DFT results

formula  space group  functional  formation energy from the elements [eV atom⁻¹]
Sc4Ag2AuAl  R-3m, no. 166  DFT-PBEsol  -0.49